Simulation summary

At the r2SCAN meta-GGA level, nickel-site iron (FeNi) (12-fold site) in TiNi5Si (space group P4/mmm) (on 1 of 20 sublattice sites) shows a density of states within about 0.4 eV of the Fermi level of 0.433 states/eV per atom.
At the DFT (PBEsol) level, silver-site copper (CuAg) (next to 2 Ag, 4 Al and 6 Zn) in Ag3Zn4Al2 (space group C2/m) (on 1 of 12 sublattice sites) shows a density of states within about 0.4 eV of the Fermi level of 0.287 states/eV per atom.
According to HSE06 hybrid DFT, a neutral Y vacancy (11-fold site) in Y6ZnTe2 (space group P-62m) (27-atom cell) has a density of states within about 0.4 eV of the Fermi level of 0.814 states/eV per atom.
At the DFT (PBEsol) level, silver-site magnesium (MgAg) (site 4 of 5) in Ag5CuAl4 (space group Pm) (on 1 of 20 sublattice sites) shows a density of states within about 0.4 eV of the Fermi level of 0.261 states/eV per atom.
According to r2SCAN meta-GGA, neutral tungsten on the ruthenium site (W_Ru) (site 2 of 2) in VWRu6 (space group P-6m2) (supercell size: 24 atoms) has a density of states within about 0.4 eV of the Fermi level of 0.955 states/eV per atom.
At the r2SCAN+rVV10 level, TaMnNi6 (space group P4/mmm) shows a density of states within about 0.4 eV of the Fermi level of 0.558 states/eV per atom, a spin polarisation near the Fermi level of -13.71 % and a largest spin moment on one atom of 3.831 μB.
At the DFT-LDA level, cobalt-site nickel (Ni_Co) (next to 8 Si) in VCo3Si5 (space group I-4m2) (on 1 of 12 sublattice sites) shows a density of states within about 0.4 eV of the Fermi level of 0.339 states/eV per atom.
At the BEEF-vdW level, bismuth-site indium (InBi) in a sheet of Pd5BiSe2 (on 1 of 4 sublattice sites) shows a density of states within about 0.4 eV of the Fermi level of 0.577 states/eV per atom.
At the DFT (PBEsol) level, the neutral sulfur vacancy (VS) in Y2CS (space group R-3m) (supercell size: 28 atoms) shows a density of states within about 0.4 eV of the Fermi level of 0.214 states/eV per atom.
According to r2SCAN meta-GGA, calcium-site yttrium (YCa) in Ca2MgPd3Sb4 (space group P-4m2) (on 1 of 8 sublattice sites) has a density of states within about 0.4 eV of the Fermi level of 0.330 states/eV per atom.
At the r2SCAN meta-GGA level, lanthanum-site strontium (SrLa) in LaIr (space group P63/mmc) (on 1 of 16 sublattice sites) shows a density of states within about 0.4 eV of the Fermi level of 0.426 states/eV per atom.
At the DFT (PBEsol) level, arsenic-site zinc (ZnAs) (site 1 of 3) in Ba2AuCu3As4 (space group C222) (on 1 of 12 sublattice sites) shows a density of states within about 0.4 eV of the Fermi level of 0.340 states/eV per atom.
At the HSE06 hybrid DFT level, neutral hydrogen at an interstitial site (H_i) in Zn13Al2 (space group R-3m) (supercell size: 30 atoms) shows a density of states within about 0.4 eV of the Fermi level of 0.220 states/eV per atom.
According to HSE06 hybrid DFT, P substituting for S in Sc4NS (space group C2/m) (1 in 6) has a density of states within about 0.4 eV of the Fermi level of 0.444 states/eV per atom.
According to r2SCAN+SOC, Ta5V4Mo (space group Cm) has a density of states within about 0.4 eV of the Fermi level of 1.327 states/eV per atom.
At the r2SCAN meta-GGA level, indium-site germanium (GeIn) in Pt3In (space group C2/m) (on 1 of 8 sublattice sites) shows a density of states within about 0.4 eV of the Fermi level of 0.575 states/eV per atom.
At the r2SCAN+D3(BJ)+SOC level, the neutral tellurium vacancy (VTe) (site 1 of 2) in Y8Sb3PTe4 (space group R-3m) (supercell size: 32 atoms) shows a density of states within about 0.4 eV of the Fermi level of 0.456 states/eV per atom.
At the HISS level, copper-site silver (AgCu) in Pt7Cu2 (space group P-31m) (on 1 of 6 sublattice sites) shows a density of states within about 0.4 eV of the Fermi level of 0.597 states/eV per atom.
At the BEEF-vdW level, Ba2GaAl (space group R3m) shows a density of states within about 0.4 eV of the Fermi level of 0.902 states/eV per atom.
According to r2SCAN meta-GGA, a neutral B interstitial in Au3In4 (space group C2/m) (28-atom cell) has a density of states within about 0.4 eV of the Fermi level of 0.342 states/eV per atom.
At the r2SCAN+D3(BJ)-ATM level, molybdenum-site niobium (NbMo) (site 6 of 7) in Ti3Mo13 (space group Amm2) (on 1 of 26 sublattice sites) shows a density of states within about 0.4 eV of the Fermi level of 0.619 states/eV per atom.
According to r2SCAN meta-GGA, mercury-site gold (AuHg) in Na3HgF6 (space group R3) (on 1 of 4 sublattice sites) (remark: doubtful: the average over energy may be far from the value at the Fermi level itself, and can even change the other way) has a density of states within about 0.4 eV of the Fermi level of 0.490 states/eV per atom.
According to DFT (PBEsol), ScIrCoIn (space group F-43m) has a density of states within about 0.4 eV of the Fermi level of 0.443 states/eV per atom.
According to r2SCAN+rVV10, Nb2Si3C5 (space group P3m1) has a density of states within about 0.4 eV of the Fermi level of 0.327 states/eV per atom.
At the MS0 level, a neutral Zr interstitial in Zr2S3 (space group P-31c) (40-atom cell) shows a density of states within about 0.4 eV of the Fermi level of 0.499 states/eV per atom.
According to vdW-DF2, Zr2IrNiGe4 (space group Pm) has a density of states within about 0.4 eV of the Fermi level of 0.420 states/eV per atom.
At the vdW-DF2 level, sulfur-site phosphorus (P_S) (site 2 of 8) in TiMo2VS8 (space group P3m1) (on 1 of 24 sublattice sites) shows a density of states within about 0.4 eV of the Fermi level of 0.283 states/eV per atom, a spin polarisation near the Fermi level of -5.84 %, a net spin moment of the cell of 3.648 μB and a largest spin moment on one atom of 0.929 μB.
According to HSE06 hybrid DFT, the neutral silicon vacancy (VSi) in YRh2GaSi (space group P4/nmm) (supercell size: 30 atoms) has a density of states within about 0.4 eV of the Fermi level of 0.414 states/eV per atom.
According to HSE12s, Se substituting for N in delta-WN (space group P-6m2) (1 in 18) (remark: doubtful: the cells may differ in a second way, such as a distortion that only some of them made, so their differences needn't come from the stated change) has a density of states within about 0.4 eV of the Fermi level of 0.353 states/eV per atom.
According to rev-vdW-DF2, nitrogen-site arsenic (As_N) (next to 3 Nb and 3 V) in Nb3V2N5 (space group P-6m2) (on 1 of 20 sublattice sites) has a density of states within about 0.4 eV of the Fermi level of 0.234 states/eV per atom.
According to DFT-LDA, vanadium-site titanium (Ti_V) in V4W5 (space group I4/mmm) (doped with 8.33% titanium) (remark: doubtful) has a density of states within about 0.4 eV of the Fermi level of 0.858 states/eV per atom.
At the r2SCAN meta-GGA level, Nb3In (space group P4/mmm) shows a density of states within about 0.4 eV of the Fermi level of 0.612 states/eV per atom, a shear modulus (Hill average) of 61.75 GPa, a Young's modulus (Hill average) of 162.8 GPa, an elastic constant C11 of 232.8 GPa, an elastic constant C12 of 125.8 GPa and an elastic constant C13 of 110.6 GPa.